First-principles data

- GaSbOS2 (P4/nmm): rVV10 (remark: without LO-TO splitting) top zone-centre optical mode 515 cm^-1
- ordered In1.5Al0.5S3 (Cm), shear strain of +3.6% between the [100] and [010] directions: PBEsol+D3(BJ) (remark: doubtful: the cells may differ in a second way, such as a distortion that only some of them made, so their differences needn't come from the stated change) theoretical lowest direct bandgap 1.005 eV
- PtNiGe (F-43m): vdW-DF-cx N(E) within ~0.2 eV of EF 0.580 states/eV per atom, average Fermi velocity 5.068 10⁵ m/s
- ZnGeTe2 (R3m): rev-vdW-DF2 average volume per atom 29.0 A^3/atom